Ba4PI4Br [C2/m], +1.6% biaxial strain in the (100) plane; PET-OMat-S (machine-learned potential); volume 49.3 Å³/atom
PSe₂S₃F [P1, #1]; DFT (LDA) (remark: doubtful: it relaxed to a cell whose proportions differ from the given one's by over 8%); energy of formation -0.41 eV/atom
PdAuCu [I4mm]; DFT-PBEsol; lowest optical phonon at the zone centre (negative if imaginary) 112.4 cm⁻¹; resistivity from phonons at 300 K (in the basal plane) 2.358 μΩ cm; resistivity from phonons at 300 K (along c) 2.446 μΩ cm; electron-phonon coupling constant λ 0.116; electrons' mean free path at 300 K 44.73 nm
Sc2Si3 [Imm2]; HISS+SOC; volume 17.9 Å³/atom